Q: What does PBE0-D3(BJ)/SMD//B3LYP-D4 give for scission of the In-O linkage in In(OH)$_2$(H$_2$O)-OSn(OH)$_3$, a cluster model for an oxide containing In, Ga, Zn or Sn such as IGZO or ITO, by HF in water (3 extra explicit H2O, [etchant] = 1 M, incoming ligand coordinates to the metal first) (remark: this method missed its lab check; includes the metal's uptake of water; the metal may hold too few waters; forms with a further bridge, which can be much lower, were left out)?
A: The Gibbs energy of the reactant complex relative to the separated reactants (25 °C) is -85.1 kJ/mol, the Gibbs energy of the first transition state relative to the separated reactants (In-F forms and 2 H transfers, 25 °C) is -54.0 kJ/mol and the Gibbs energy of the second transition state relative to the separated reactants (In-O breaks, 25 °C) is -58.9 kJ/mol.

Q: What does LC-ωPBE-D3(BJ)/SMD//B3LYP-D4 give for HF-induced splitting of Ge(SiH$_3$)(OH)$_2$-SiH$_3$ (SiGe model cluster) at its Ge–Si bond under aqueous conditions (1 further explicit water, etchant at 1 mol/L, direct path with no adduct) (remark: this method missed its lab check)?
A: The Gibbs energy of the reactant complex relative to the separated reactants (25 °C) is 18.8 kJ/mol, the Gibbs energy of the transition state relative to the separated reactants (Ge-F forms, Ge-Si breaks and H transfer, 25 °C) is 198.7 kJ/mol and the Gibbs energy of the product complex relative to the separated reactants (25 °C) is -18.8 kJ/mol.